First-principles data

- PtSe$_{2}$ (platinum diselenide) [R$\bar{3}$m, no. 166], sheet, 3 layers: v2-sregTM ionization potential 5.18 eV
- Mn2Pd5Cu [I4/mmm], Ni substituting for Cu, 1 in 4: DFT (PBEsol) substitution energy 0.42 eV
- Ta$_{2}$N (ditantalum nitride) [P$\bar{3}$1m, no. 162], substitutional S impurity at the N site (SN) (site 2 of 2), 1 in 9: HSE06 hybrid DFT density of states within about 0.4 eV of the Fermi level 0.323 states/eV per atom
- PtSi$_{2}$Ti$_{2}$(100) surface [P4/mbm, no. 127], 15.4 Å film: WC work function 3.73 eV